First-principles data

adsorbate-free W(110), one impact of a neutral 25 eV Ar atom, incident along the normal, aimed at a point 0.1 Å from the highest W atom, on a line that passes 0.10 Å from W at the top and 1.48 Å from W 2.1 Å below the top, slab at 0 K, depths below the host's highest atom, negative above it
functional: r2SCAN molecular dynamics
remark: one trajectory, not a mean
r(projectile–nearest atom) at t = 1.2 fs: 4.27 Å
r(projectile–nearest atom) at t = 7.1 fs: 3.62 Å
r(projectile–nearest atom) at t = 13 fs: 2.97 Å
r(projectile–nearest atom) at t = 19 fs: 2.32 Å
r(projectile–nearest atom) at t = 25.3 fs: 1.70 Å
r(projectile–nearest atom) at t = 29.6 fs: 1.51 Å

pristine (1̄11) facet of m-HfO₂, one impact of a neutral 75 eV Ar atom, incident along the normal, aimed at a point 0.1 Å from the highest Hf atom, on a line that passes 1.69 Å from O at the top and 0.10 Å from Hf 0.9 Å below the top, slab at 0 K, depths below the host's highest atom, negative above it
functional: r2SCAN molecular dynamics
remark: the pseudopotentials make the closest collision's repulsion too high; one trajectory, not a mean
r(projectile–nearest atom) at t = 0.7 fs: 3.90 Å
r(projectile–nearest atom) at t = 4.1 fs: 3.33 Å
r(projectile–nearest atom) at t = 7.5 fs: 2.79 Å
r(projectile–nearest atom) at t = 10.9 fs: 2.31 Å
r(projectile–nearest atom) at t = 14.4 fs: 1.83 Å
r(projectile–nearest atom) at t = 19.3 fs: 1.26 Å

adsorbate-free Pt(111), one impact of a neutral 6.8 eV Xe atom, incident at 30° from the normal, on a line that passes 0.83 Å from Pt at the top and 1.94 Å from Pt at the top, slab at 0 K, depths below the host's highest atom, negative above it
functional: r2SCAN molecular dynamics
remark: one trajectory, not a mean
r(projectile–nearest atom) at t = 126.4 fs: 2.52 Å
r(projectile–nearest atom) at t = 162.4 fs: 2.90 Å
r(projectile–nearest atom) at t = 198.4 fs: 3.20 Å
r(projectile–nearest atom) at t = 234.4 fs: 3.58 Å
r(projectile–nearest atom) at t = 270.4 fs: 4.02 Å
r(projectile–nearest atom) at t = 306.4 fs: 4.49 Å

amorphous SiO₂ (1.4 free OH nm⁻²), one impact of a neutral 15 eV Ar atom, incident along the normal, aimed at a point 0.1 Å from the middle of the widest gap between the top atoms, on a line that passes 0.78 Å from O 3.4 Å below the top and 1.48 Å from Si 3.7 Å below the top, slab at 0 K, depths below the host's highest atom, negative above it
functional: r2SCAN molecular dynamics
remark: one trajectory, not a mean; a learned potential made the glass
r(projectile–nearest atom) at t = 68.8 fs: 2.28 Å
r(projectile–nearest atom) at t = 125.8 fs: 2.85 Å
r(projectile–nearest atom) at t = 166.3 fs: 2.28 Å
r(projectile–nearest atom) at t = 208.3 fs: 2.56 Å
r(projectile–nearest atom) at t = 250.3 fs: 3.36 Å